According to PBEsol+DMFT, CsTiO6I in P312 (-3% biaxial strain in the (0001) plane) has a maximum long-time d-shell magnetic moment in the paramagnetic phase of 0.000 μ_B and a largest instantaneous d-electron local moment of 1.156 μ_B. At the PBEsol+DMFT level, orthorhombic CrCu$_{5}$ in #65 shows a maximum long-time d-shell magnetic moment in the paramagnetic phase of 4.081 μ_B and a largest instantaneous d-electron local moment of 4.199 μ_B. According to PBEsol+DMFT, Co2B in I4/mcm has a maximum long-time d-shell magnetic moment in the paramagnetic phase of 0.465 μ_B, a largest instantaneous d-electron local moment of 1.493 μ_B and a quasiparticle mass enhancement of 1.782. At the PBEsol+DMFT level, rhombohedral NiAlH$_{6}$ in #148 shows a maximum long-time d-shell magnetic moment in the paramagnetic phase of 0.051 μ_B, a largest instantaneous d-electron local moment of 0.967 μ_B and a quasiparticle mass enhancement of 1.075.